First-principles data

CaPdSn4 (space group Cmmm) by r²SCAN → quadrupole coupling size (Pd) 41.2 MHz, highest NQR line (Pd) 12.4 MHz
Sc4NS2 (space group #65) by r²SCAN → volume 17.8 Å³/atom